DFT results

compound & case & theory & remark & result \\
\hline
reaction Rh(Me-amd)(CO)2* → Rh(CO)2* + Me-amd* on Rh(111) precovered with 23.5 B per nm² & 1.57 nm² cell, Me-amd: N,N'-dimethylacetamidinate & RPBE//rev-vdW-DF2 & the surface itself rearranges; an adsorbed state may be short-lived; the layer has a lower arrangement that the search missed; the search may have missed a lower arrangement of the layer; DFT didn't follow the whole path; the top lies below the separated reactants or products & activation barrier from the adsorbed reactant -0.07 eV \\
CH3CH2NHCH3* → CH3CHNHCH3* + H* on Co/Si-terminated CoSi2(110) & - & optB88-vdW//rev-vdW-DF2 & the same calculation in rev-vdW-DF2 missed its lab check & activation barrier from the adsorbed reactant 1.03 eV; energy of the transition state relative to the gas-phase reactant -0.27 eV \\